NaLiTiCoO4 (space group Cm) / PET-OMat-S (machine-learned potential) / largest normal-mode wavenumber at the simulation cell's Brillouin-zone center: 596.1 cm-1